Computed values

- Si2GeSb4 (P21/m): PET-OMAD-S (machine-learned potential) mean atomic volume 31.3 A^3/atom
- 4H-SiC, -0.8% uniaxial strain along [0001]: Tersoff (force field) strain energy 1.107 meV per atom, longitudinal stress in uniaxial tension (+) or compression (−) -4.297 GPa